Calculated properties

* TaTi3Mo4 in Pmmm: GGA-PBEsol (remark: doubtful) average DOS within approximately ±0.2 eV of the Fermi level 1.462 states/eV per atom
* Hf2ZnN in R-3m, biaxial ε∥ = +1.2%, (0001) plane: r²SCAN+D3(BJ)-ATM average DOS within approximately ±0.2 eV of the Fermi level 0.344 states/eV per atom, ΔE vs. the undeformed cell 4.033 meV/atom, mean in-plane stress σ∥ (positive = tensile) 3.486 GPa
* ZnRh2In in Fm-3m: HSE (remark: without LO-TO splitting) top zone-centre optical mode 206 1/cm
* LaAgCuZn3 in P-6m2: LDA mean atomic volume 17.1 Å³ per atom
* HfTi2Te6 in P-31m, biaxial ε∥ = -3%, (0001) plane: rVV10 (remark: without LO-TO splitting) top zone-centre optical mode 238 1/cm
* In7As2Sb5 in R3m, +1.5% [11-20] uniaxial strain: GGA-PBEsol lowest optical phonon frequency at Γ (imaginary shown as negative) 19.94 1/cm
* Hf2ZnAl3 in R-3m: HSE computed band-gap energy 0.00 eV
* ZnTi5 in P-6m2: PET-MAD-S 1.6 (machine-learned potential) (remark: without LO-TO splitting) top zone-centre optical mode 237 1/cm
* CsRbInGaO4 in I-4, at 6 GPa: GGA-PBEsol εs 9.6
* InAl3As2SbP in Pm: HISS (remark: doubtful) conduction-band effective mass 0.21 mₑ
* Be5Pd in F-43m: LDA computed band-gap energy 0.00 eV
* Mn3FeRu2Ni3Ga3 in Imm2: PET-OMat-S (machine-learned potential) ΔEf -0.22 eV per atom
* AlBN2 in P-4m2, pressure: 10 GPa: PBEsol on HSE06 bands + spin-orbit coupling isotropic average of the electron mobility at T = 300 K 705.3 cm²/Vs, electron mobility in the ab plane at 300 K 818.4 cm²/Vs, electron mobility μe in the c direction at 300 K 479.1 cm²/Vs, μh (300 K, directional average) 96.21 cm²/Vs, μh in the basal plane at 300 K 108.7 cm²/Vs, c-axis hole mobility at 300 K 71.24 cm²/Vs
* Cu2CrS4 in I-42m, at 8 GPa: LDA lowest optical phonon frequency at Γ (imaginary shown as negative) 88.19 1/cm
* niobium(II) oxide (NbO) in Pm-3m: GGA-PBEsol average DOS within approximately ±0.2 eV of the Fermi level 0.373 states/eV per atom
* Li4ZnN2 in R-3m: GGA-PBEsol computed band-gap energy 1.07 eV
* NaAgTe in F-43m: AM05 mean atomic volume 26.7 Å³ per atom
* LiZnBiF6 in P3: r²SCAN lowest optical phonon frequency at Γ (imaginary shown as negative) 74.32 1/cm, ⟨ε∞⟩ 2.897, polarization-averaged long-wavelength refractive index 1.702, birefringence n∥ − n⊥ relative to the optic axis 0.006
* LiReO4 in I-4: GGA-PBEsol εs 2.8
* NaLi2BiBr6 in R3: WC ΔEf -1.40 eV per atom
* Ruddlesden-Popper dibarium stannate in I4/mmm, +1.5% [100] uniaxial strain: HSE computed band-gap energy 4.28 eV
* Fe2CrCSn in P4/mmm, -1.5% uniaxial strain along [001]: r²SCAN+rVV10 average DOS within approximately ±0.2 eV of the Fermi level 0.666 states/eV per atom, spin polarization near the Fermi level -33.49 %, maximum atom-resolved spin moment 2.408 μB
* Ta2Pd in I4/mcm, on the lattice of Ta2Ni: HSE computed band-gap energy 0.00 eV
* GeSiO4 in I41md, +1% [110] uniaxial strain: AM05 computed minimum direct energy gap 2.960 eV